Computed values

lone Ti atom on a free-standing 1H-MoS2 sheet, one layer thick, with Re substituting for one Mo, at the relaxed adatom position | r2SCAN+rVV10 (remark: this method missed its lab check) | out-of-plane distance from the center plane of the sheet: 2.32 Å
isolated W adatom on Cu(110) | r2SCAN+rVV10 (remark: this method missed its lab check on metal adatoms; functionals disagree on its spin; one such structure, met by chance) | adsorption energy of the atom from vacuum, after it has incorporated into or reconstructed the surface: -4.914 eV
free-standing ZrO2 slab (parent phase: antipolar orthorhombic Pbca, orientation: (211), cation layers: 5), Miller indices referred to a 10.1 × 5.3 × 5.1 Å cell, under -1.5% biaxial strain, clean surfaces | r2SCAN+rVV10 (remark: not checked against measurements; the k-mesh can miss a band edge) | mean electron affinity χ of the two faces, referenced to the bulk conduction band minimum: 3.18 eV
scandium monosilicide (Cmcm, no. 63), silicon vacancy (VSi) | RPBE (remark: the same calculation in r2SCAN missed its lab check on diffusion in compounds) | migration barrier along c: 0.60 eV | activation enthalpy for diffusion parallel to c, ΔHf + ΔHm, at stoichiometry and 300 °C: 2.54 eV